DFT results

crystal  space group  method  elongation of the equilibrium crystal habit  equilibrium crystal shape (ECS) flatness  area-averaged γ of the equilibrium crystal shape (ECS) [J m⁻²]  formation energy of a 5-nanometer particle [eV per atom]  ECS sphericity
Cu4Se3Tl  P4/mmm  r2SCAN+rVV10  1  1.41  0.43  -0.165  0.90